Calculated properties

| formula | symmetry | system | functional | remark | result |
|---|---|---|---|---|---|
| cubic AlCTi3 | Pm-3m | - | PBEsol | - | density of states within about 0.2 eV of the Fermi level 0.586 states/eV per atom |
| HgCu4 | I4/m | +1% uniaxial strain along [110] | r²SCAN | - | density of states within about 0.2 eV of the Fermi level 0.273 states/eV per atom; energy relative to the unstrained cell 0.272 meV/atom; uniaxial stress, positive in tension 0.736 GPa |
| hexagonal CuPt5 | P-62m | - | r²SCAN | - | density of states within about 0.2 eV of the Fermi level 1.556 states/eV per atom; Drude plasma energy (mean over directions) 5.059 eV; Drude plasma energy (in the basal plane) 5.377 eV; Drude plasma energy (along c) 4.355 eV; resistivity times mean free path, ρλ (mean over directions) 6.504 10⁻¹⁶ Ω m²; resistivity times mean free path, ρλ (in the basal plane) 6.504 10⁻¹⁶ Ω m² |
| tetragonal AgScY2 | P4/mmm | - | PBEsol | - | density of states within about 0.2 eV of the Fermi level 1.450 states/eV per atom; mean Fermi velocity 2.320 10⁵ m/s; shear modulus (Hill average) 23.34 GPa; Young's modulus (Hill average) 61.57 GPa; elastic constant C11 94.34 GPa; elastic constant C12 27.65 GPa |
| trigonal Se3TeTiZr | P3m1 | - | vdW-DF3-opt2 | - | density of states within about 0.2 eV of the Fermi level 0.397 states/eV per atom |
| rhombohedral Mn2NiSr | R3m | - | r²SCAN | not the ground state | density of states within about 0.2 eV of the Fermi level 0.473 states/eV per atom; mean Fermi velocity 4.351 10⁵ m/s; spin polarisation near the Fermi level -11.81 %; largest spin moment on one atom 4.032 μB |
| hexagonal iridium trioxide | P6322 | - | HSE06 | - | density of states within about 0.2 eV of the Fermi level 0.466 states/eV per atom |
| tetragonal AsBaFe2P | I4mm | uniaxial strain ∥ [100]: +0.75% | MS-PBEl | - | density of states within about 0.2 eV of the Fermi level 0.578 states/eV per atom; energy relative to the unstrained cell 0.441 meV/atom; uniaxial stress, positive in tension 1.012 GPa |
| rhombohedral Al3PdSc2 | R-3m | - | r²SCAN | - | density of states within about 0.2 eV of the Fermi level 0.660 states/eV per atom |
| orthorhombic AsK | Cmcm | - | TASK | - | density of states within about 0.2 eV of the Fermi level 0.382 states/eV per atom |
| hexagonal GaMgNi2 | P63/mmc | - | WC | - | density of states within about 0.2 eV of the Fermi level 0.541 states/eV per atom |
| tetragonal cupric oxide | P42/mmc | uniaxial strain ∥ [100]: -0.8% | TM | - | density of states within about 0.2 eV of the Fermi level 0.565 states/eV per atom; mean Fermi velocity 2.941 10⁵ m/s; energy relative to the unstrained cell 0.572 meV/atom; uniaxial stress, positive in tension -1.231 GPa |